First-principles data

* Cu1 Ni2 Pd1 Sc4 (space group R-3m, no. 166), +3% [0001]/[1-100] shear strain: r2SCAN+SOC near-Fermi-level density of states (DOS, window half-width ≈ 0.2 eV) 0.628 states/eV per atom, energy relative to the unstrained structure 2.274 meV atom⁻¹, σ_shear 1.444 GPa
* C1 Ta1 Ti1 (space group Cm, no. 8): r2SCAN+SOC near-Fermi-level density of states (DOS, window half-width ≈ 0.2 eV) 0.686 states/eV per atom
* C2 Cr2 Nb1 (space group R-3m, no. 166): vdW-DF3-opt1 near-Fermi-level density of states (DOS, window half-width ≈ 0.2 eV) 0.912 states/eV per atom
* Ni1 Pd1 (space group Pm-3m, no. 221): r2SCAN+SOC near-Fermi-level density of states (DOS, window half-width ≈ 0.2 eV) 0.981 states/eV per atom, maximum local spin moment 0.914 Bohr magnetons, magnitude of the largest atomic orbital magnetic moment 0.077 Bohr magnetons
* C1 Hf1 N1 V1 (space group P-6m2, no. 187): HSE (remark: doubtful: the average over energy may be far from the value at the Fermi level itself, and can even change the other way) near-Fermi-level density of states (DOS, window half-width ≈ 0.2 eV) 0.131 states/eV per atom
* AgCu7 (space group P4/mmm): HSE12 near-Fermi-level density of states (DOS, window half-width ≈ 0.2 eV) 0.215 states/eV per atom
* Fe2P-type Pt2Ge: r²SCAN near-Fermi-level density of states (DOS, window half-width ≈ 0.2 eV) 0.202 states/eV per atom
* BaCuAlSi2 (space group I-4m2): SG4 near-Fermi-level density of states (DOS, window half-width ≈ 0.2 eV) 0.234 states/eV per atom, isotropic shear modulus μ (Hill approximation) 46.26 GPa, Young's modulus (Voigt–Reuss–Hill average) 116.5 GPa, c11 141.8 GPa, c12 38.52 GPa, c13 58.27 GPa
* La2InSi (space group P4/mmm), on the lattice of La2InGa: r2SCAN+D3(BJ) near-Fermi-level density of states (DOS, window half-width ≈ 0.2 eV) 0.788 states/eV per atom
* Nb1 Rh2 Zn1 (space group I4/mmm, no. 139): HSE near-Fermi-level density of states (DOS, window half-width ≈ 0.2 eV) 0.292 states/eV per atom, Fermi velocity averaged over the Fermi surface 7.033 10⁵ m/s
* Nb1 Rh5 (space group Cmmm, no. 65), -1.2% biaxial strain parallel to (001): DFT-LDA near-Fermi-level density of states (DOS, window half-width ≈ 0.2 eV) 0.825 states/eV per atom
* Al3 V2 (space group C2/m, no. 12), under uniaxial strain of +1% in the [001] direction: r²SCAN near-Fermi-level density of states (DOS, window half-width ≈ 0.2 eV) 0.345 states/eV per atom, energy relative to the unstrained structure 0.759 meV atom⁻¹, axial stress under uniaxial loading (tensile positive) 1.752 GPa
* Mo1 Ru1 Zr1 (space group I4mm, no. 107), constrained to the ZrTaRu lattice: HSE near-Fermi-level density of states (DOS, window half-width ≈ 0.2 eV) 0.712 states/eV per atom, Fermi velocity averaged over the Fermi surface 3.695 10⁵ m/s
* CuAl7 (space group P-1): DFT-LDA near-Fermi-level density of states (DOS, window half-width ≈ 0.2 eV) 0.348 states/eV per atom
* Bi2 Cd2 Ra1 (space group P-3m1, no. 164): HISS near-Fermi-level density of states (DOS, window half-width ≈ 0.2 eV) 0.028 states/eV per atom
* In3 La1 Pt1 (space group I4mm, no. 107), -1% biaxial strain parallel to (001): r2SCAN+D3(BJ)-ATM+SOC near-Fermi-level density of states (DOS, window half-width ≈ 0.2 eV) 0.442 states/eV per atom, energy relative to the unstrained structure -0.027 meV atom⁻¹, direction-averaged in-plane stress σ_ip (positive for tension) -0.174 GPa